Task: estimate the PET-OMat-S (machine-learned potential) result for a two-dimensional structure of ordered Hf0.5Zr0.5VS1.5Se2.5.
Answer: E_mix (reference: Hf2V2S3Se5 and Zr2V2S3Se5 sheets of the same type) 0.319 meV/atom